DFT results

| Crystal | System | Method | Remark | Result |
|---|---|---|---|---|
| clean α-Al2O3(1-102) surface | ordered monolayer of the alcohol C10H5F17O (R-OH → RO* + H*, R = 1H,1H,2H,2H-perfluorodecyl, H* on a surface anion), 2.05 molecules/nm², 1 per cell | rev-vdW-DF2 | this kind of calculation missed its lab check; such changes were mostly too negative | work function shift ΔΦ on coating (vacuum-level step, excluding band bending) -0.88 eV |
| bare Ni(111) surface | ordered monolayer of the alcohol C4H10O (R-OH → RO* + ½ H2, R = butyl), 4.81 molecules/nm², 1 per cell | optB88-vdW on rev-vdW-DF2 geometries | this kind of calculation missed its lab check; such changes were mostly too negative; noisy by about 0.05 eV | work function shift relative to the uncoated surface -2.18 eV |
| bare Au(111) surface | ordered monolayer of the phosphonic acid C18H39O3P (R-PO(OH)2 → RPO3* + H2, R = octadecyl), 3.43 molecules/nm², 1 per cell | r2SCAN+rVV10 on rev-vdW-DF2 geometries | this kind of calculation missed its lab check; such changes were mostly too negative; without the herringbone reconstruction | work function shift relative to the uncoated surface 0.15 eV |
| clean NiAl(110) surface | ordered monolayer of the thiol C8H18S (R-SH → RS* + ½ H2, R = octyl), 3.46 molecules/nm², 2 per cell | r2SCAN+rVV10 on rev-vdW-DF2 geometries | this kind of calculation missed its lab check; such changes were mostly too negative | work function shift relative to the uncoated surface -1.17 eV |
| bare Ru(10-10) surface | ordered monolayer of the carboxylic acid C13H26O2 (R-COOH → RCOO* + ½ H2, R = dodecyl), 3.49 molecules/nm², 2 per cell | BEEF-vdW on rev-vdW-DF2 geometries | this kind of calculation missed its lab check; such changes were mostly too negative | work function shift relative to the uncoated surface -1.06 eV |
| clean (-111) surface of monoclinic ZrO2 | ordered monolayer of the phosphonic acid C6H2F5O3P (R-PO(OH)2 → RPO3H* + H*, R = pentafluorophenyl, H* on a surface anion), 2.25 molecules/nm², 1 per cell | rev-vdW-DF2 | this kind of calculation missed its lab check; such changes were mostly too negative; protons moved, so the layer isn't quite the equation's product | work function shift ΔΦ on coating (vacuum-level step, excluding band bending) 0.14 eV |
| bare tetragonal SrTiO3(001), TiO2-ended | ordered monolayer of the thiol C12H26S (R-SH → RS* + H*, R = dodecyl, H* on a surface anion), 4.95 molecules/nm², 3 per cell | r2SCAN+rVV10 on rev-vdW-DF2 geometries | this kind of calculation missed its lab check; such changes were mostly too negative; protons moved, so the layer isn't quite the equation's product | work function shift ΔΦ on coating (vacuum-level step, excluding band bending) -0.26 eV |
| bare Ta(110) surface | ordered monolayer of the alcohol C12H26O (R-OH → RO* + ½ H2, R = dodecyl), 5.21 molecules/nm², 2 per cell | BEEF-vdW on rev-vdW-DF2 geometries | this kind of calculation missed its lab check; such changes were mostly too negative | work function shift relative to the uncoated surface -2.51 eV |
| bare GaN(10-10) | ordered monolayer of the thiol C11H22S (R-SH → RS* + H*, R = undec-10-enyl, H* on a surface anion), 4.06 molecules per nm², 2 per cell | optB88-vdW on rev-vdW-DF2 geometries | this kind of calculation missed its lab check; such changes were mostly too negative | work function shift ΔΦ on coating (vacuum-level step, excluding band bending) -0.63 eV |
| bare Ir(111) surface | ordered monolayer of the thiol C12H10S (R-SH → RS* + ½ H2, R = biphenyl-4-yl), 5.24 molecules/nm², 2 per cell | BEEF-vdW on rev-vdW-DF2 geometries | this kind of calculation missed its lab check; such changes were mostly too negative | work function shift relative to the uncoated surface -2.59 eV |
| bare rutile TiO2(110) | ordered monolayer of the alcohol C8H18O (R-OH → RO* + H*, R = octyl, H* on a surface anion), 5.23 molecules per nm², 2 per cell | optB88-vdW on rev-vdW-DF2 geometries | this kind of calculation missed its lab check; sensitive to the slab's thickness; such changes were mostly too negative; protons moved, so the layer isn't quite the equation's product | work function shift ΔΦ on coating (vacuum-level step, excluding band bending) -2.14 eV |
| bare Cu(110) surface | ordered monolayer of the phosphonic acid C18H39O3P (R-PO(OH)2 → RPO3H* + ½ H2, R = octadecyl), 4.46 molecules/nm², 2 per cell | optB88-vdW on rev-vdW-DF2 geometries | this kind of calculation missed its lab check; such changes were mostly too negative; noisy by about 0.05 eV; a thicker slab binds a little more weakly | work function shift relative to the uncoated surface -0.46 eV |
| rutile GeO2, clean (110) surface | ordered monolayer of the amine C18H39N (R-NH2 → RNH2*, R = octadecyl), 2.8 molecules/nm², 1 per cell | optB88-vdW on rev-vdW-DF2 geometries | this kind of calculation missed its lab check; sensitive to the slab's thickness; such changes were mostly too negative | work function shift ΔΦ on coating (vacuum-level step, excluding band bending) -2.76 eV |
| uncovered (10-10) surface of hexagonal wurtzite-type ZnO | ordered monolayer of the thiol C11H24OS (R-SH → RS* + H*, R = 11-hydroxyundecyl, H* on a surface anion), 4.47 molecules/nm², 3 per cell | r2SCAN+rVV10 on rev-vdW-DF2 geometries | this kind of calculation missed its lab check; such changes were mostly too negative | work function shift ΔΦ on coating (vacuum-level step, excluding band bending) -0.86 eV |
| clean RuAl(110) surface | ordered monolayer of the thiol C12H26S (R-SH → RS* + ½ H2, R = dodecyl), 5.32 molecules/nm², 2 per cell | BEEF-vdW on rev-vdW-DF2 geometries | this kind of calculation missed its lab check; r2SCAN+rVV10's magnetism here may be an artefact; such changes were mostly too negative | work function shift relative to the uncoated surface -1.31 eV |